| Formula | Space group | Functional | Remark | Result |
|---|---|---|---|---|
| Ni3ZnAl2 | P4/mmm | r2SCAN meta-GGA | - | average volume per atom 11.7 Å³ per atom |
| Mg<sub>2</sub>Sn<sub>3</sub> | Imma, no. 74 | r2SCAN meta-GGA | - | average QTAIM atomic volume of Mg 7.2 Å³; average QTAIM atomic volume of Sn 37.6 Å³ |
| C<sub>10</sub>H<sub>12</sub>Br<sub>10</sub>S<sub>8</sub> | P-1, no. 2 | r2SCAN+rVV10 | - | nearest-neighbour bond length d(C–H) 1.09 Å; nearest-neighbour C–C distance 1.39 Å; nearest-neighbour bond length d(C–S) 1.68 Å; nearest-neighbour bond length d(C–Br) 1.85 Å; nearest-neighbour Br–Br distance 2.39 Å |
| YScMgAl | F-43m | r2SCAN meta-GGA | - | wavelength of the dip in R(λ) 410 nm; dip reflectivity R<sub>dip</sub> 49 % |
| Cs<sub>4</sub>SnSiSe<sub>6</sub> | Cm, no. 8 | r2SCAN+rVV10 | - | electron band mass 1.70 m_e |
| Mg<sub>2</sub>TiRh<sub>4</sub>In | P4/mmm, no. 123 | r2SCAN meta-GGA | - | electric field gradient (EFG) V<sub>zz</sub> at titanium nuclei -0.04 ×10²¹ V/m²; EFG asymmetry parameter η at the Ti site 0.00; magnitude of the Ti quadrupole coupling constant 0.265 MHz; highest pure quadrupole resonance frequency of titanium 0.057 MHz; electric field gradient (EFG) V<sub>zz</sub> at rhodium nuclei -3.25 ×10²¹ V/m²; EFG asymmetry parameter η at the Rh site 0.69 |
| Ac<sub>2</sub>AsH<sub>2</sub>Cl | P-3m1, no. 164 | r2SCAN meta-GGA | - | actinium 6d occupation number per atom 1.8; normalized first moment of the occupied Ac 6d projected density of states about the VBM -2.38 eV; actinium 5f occupation number per atom 0.4; normalized first moment of the occupied Ac 5f projected density of states about the VBM -1.95 eV; arsenic 4s occupation number per atom 1.4; normalized first moment of the occupied As 4s projected density of states about the VBM -8.71 eV |
| herderite (CaBe(PO<sub>4</sub>)F) | - | HSE06 hybrid DFT | - | theoretical minimum vertical gap between the valence and conduction bands 8.31 eV; theoretical E<sub>g</sub>^SOC 8.14 eV |
| Ba<sub>3</sub>Al<sub>2</sub>SnSi | Imm2, no. 44 | r2SCAN meta-GGA | - | Ba 5d projected DOS at the Fermi level (states/eV per Ba atom) 0.52; Al 3p projected DOS at the Fermi level (states/eV per Al atom) 0.25; Sn 5s projected DOS at the Fermi level (states/eV per Sn atom) 0.006; Sn 5p projected DOS at the Fermi level (states/eV per Sn atom) 0.14; Si 3p projected DOS at the Fermi level (states/eV per Si atom) 0.14 |
| W<sub>5</sub>SiB<sub>2</sub> | I4/mcm, no. 140 | r2SCAN meta-GGA | - | elastic shear modulus 164 GPa; Young's modulus of elasticity 421 GPa; Poisson ratio 0.28; volumetric mass density 16 g cm⁻³; bulk modulus of elasticity 323 GPa; universal anisotropy index A^U 0.18 |
| Sr<sub>3</sub>Au<sub>4</sub>Sn<sub>2</sub> | C2/m, no. 12 | r2SCAN meta-GGA | metallic, and in good metals electrons carry most of the heat | bulk modulus divided by modulus of rigidity 2.49; speed of longitudinal sound waves 3.11 km s⁻¹; transverse elastic wave velocity v<sub>t</sub> 1.59 km s⁻¹; average sound velocity 1.78 km s⁻¹; Debye temperature θ<sub>D</sub> 178 K; glass limit of κ<sub>lat</sub> 0.39 W m⁻¹ K⁻¹ |
| NpBrCl<sub>2</sub> | Cc, no. 9 | r2SCAN+U | - | ΔE<sub>f</sub> -2.21 eV/atom |